Within r2SCAN meta-GGA, Ag2 Sc1 (space group I4/mmm) is found to have a Sc root mean square displacement (1D RMSD) at 298 K of 0.086 Å and an Ag root mean square displacement (1D RMSD) at 298 K of 0.098 Å.
CuCd2GaTe4 (space group I-42m) was studied in r²SCAN and r²SCAN+rVV10, where its largest electro-optic tensor element r_ij equals 6.71 pm/V, its maximum electro-optic figure of merit n³r equals 195 pm/V and its largest n³r divided by the dielectric constant along the field equals 16.2 pm/V.
Within r2SCAN meta-GGA, Ca2(BO3)Cl (space group P21/c) is found to have a strongest infrared line wavenumber of 1267 cm-1, an IR intensity of the most intense mode of 1312 km/mol, an infrared intensity sum of 4352 km/mol and a highest infrared-active longitudinal optical mode frequency of 1353 cm-1.
Within r²SCAN+U, Ca1 Mn2 P2 (space group I4/mmm) (remark: without LO-TO splitting) is found to have a maximum zone-center phonon frequency (no LO-TO splitting) of 304 cm-1.
Within r2SCAN meta-GGA, Ba1 Bi2 F12 (space group P1) (remark: signs depend on the cell's orientation) is found to have a d14 coefficient for second-harmonic generation of 0.21 pm/V, a d13 coefficient for second-harmonic generation of 0.08 pm/V, a d16 coefficient for second-harmonic generation of 0.03 pm/V and a d12 coefficient for second-harmonic generation of 0.00 pm/V.
Within r2SCAN meta-GGA, Al9 Sr5 (space group R-3m) is found to have a mean on-site force constant Φ_ii of Sr of 66 N/m and a mean on-site force constant Φ_ii of Al of 72 N/m.
Within r2SCAN meta-GGA, Ba1 O3 Zn2 (space group Immm) is found to have a static k value of 24.4.
Within r²SCAN+rVV10, Ba1 Ca1 Sr2 Te4 (space group P2/m) (for T = 600 K) is found to have a phonon thermal conductivity of 2.2 W m⁻¹ K⁻¹, an isotopically pure lattice thermal conductivity of 2.2 W m⁻¹ K⁻¹, a polycrystalline lattice thermal conductivity (100 nm grain size) of 1.7 W m⁻¹ K⁻¹, a phononic thermal diffusivity of 2.0 mm²/s, an isochoric volumetric heat capacity of 1.10 MJ/(m³ K) and an anharmonic phonon line width in % of frequency (heat-capacity-weighted average) of 3.7.
zirconium digermanide (space group Cmcm) was studied in r2SCAN meta-GGA, where its ħΩ_p equals 3.6 eV, its ⟨v_F²⟩^(1/2) equals 0.59 ×10⁶ m/s, its electronic density of states N(E_F) for both spin directions equals 0.25 per eV per atom, its EPC constant λ equals 0.30, its λ_tr equals 0.31 and its median phonon energy weighted by α_tr²F(ω)/ω equals 21 meV.
Within r2SCAN meta-GGA, Ag2 F4 Zn1 (space group Pbam) is found to have an atomic volume of 13.1 Å3/atom.
inverse weberite MnFeF5·2H2O was studied in r²SCAN+U and HSE06, where its electronic contribution to the dielectric constant equals 2.37, its ionic contribution to the dielectric constant equals 4.94, its refractive index equals 1.54, its double refraction equals 0.042, its sub-gap reflectivity R equals 0.045 and its α_e equals 10.3 Å³ per formula unit.
N12 P6 Te1 Zn4 (space group I-43m) was studied in r2SCAN meta-GGA, where its highest longitudinal piezoelectric constant e equals 0.15 C/m², its maximum longitudinal piezoelectric strain coefficient equals 0.7 pC/N, its maximum shear piezoelectric response d_shear equals 1.3 pC/N, its abs(d_h) equals 0.0 pC/N, its maximum longitudinal g coefficient equals 9.9 mV m/N and its largest electromechanical coupling k_t² equals 0.1 %.
Within r2SCAN meta-GGA, laurionite-type lead hydroxybromide is found to have a highest infrared-active longitudinal optical mode frequency of 3739 cm-1.
Within r²SCAN+rVV10, Cu1 La1 Se2 Sr1 Te1 (space group Cmcm) (remark: has imaginary modes; without LO-TO splitting) is found to have a maximum zone-center phonon frequency (no LO-TO splitting) of 188 cm-1.
Conduction electrons in F2 O1 Sn2 (space group C2/m) was studied in r²SCAN with spin–orbit coupling, where its Seebeck coefficient at 600 K and a carrier concentration of 1e+18 cm⁻³ equals -608 μV K⁻¹, its Seebeck coefficient at 600 K and a carrier concentration of 1e+19 cm⁻³ equals -412 μV K⁻¹, its Seebeck coefficient at 600 K and a carrier concentration of 1e+20 cm⁻³ equals -232 μV K⁻¹ and its Seebeck coefficient at 600 K and a carrier concentration of 1e+21 cm⁻³ equals -102 μV K⁻¹.
Within r²SCAN+rVV10, Ba3Mg2Cu2Sb4 (space group P-3m1) (at 300 K) is found to have a phonon thermal conductivity of 3.3 W m⁻¹ K⁻¹, an isotopically pure lattice thermal conductivity of 3.3 W m⁻¹ K⁻¹, a polycrystalline lattice thermal conductivity (100 nm grain size) of 2.4 W m⁻¹ K⁻¹, a phononic thermal diffusivity of 2.5 mm²/s, an isochoric volumetric heat capacity of 1.33 MJ/(m³ K) and an anharmonic phonon line width in % of frequency (heat-capacity-weighted average) of 1.2.